Simulation summary

crystal	space group	functional	ΔHf [eV/atom]	lab value
Bi2 F2 Ga1 Li1 O4	P2/c	HSE06 hybrid DFT	-1.79	-
CoO	P42/mnm	r²SCAN+U	-1.20	CoO (Fm-3m): formation enthalpy -237.9 kJ/mol
Cs2 Li2 Te4 Zr1	P4₂/mcm	DFT (PBE)	-1.07	-
ScCrS3	R3c	r2SCAN meta-GGA	-1.55	-
Ba3 N2 O12 Si6	P3̄	r²SCAN+rVV10	-2.98	-
Co1 Nb1 P1	Pnma	r2SCAN meta-GGA	-0.88	-
Ag2PtBr6	R-3	r²SCAN+rVV10	-0.41	Ag2PtBr6 (phase not stated): formation enthalpy -398 kJ/mol (single crystal, 298 K)
Ac1 Ge1 Si1 Zn2	P4/nmm	r²SCAN+rVV10	-0.45	-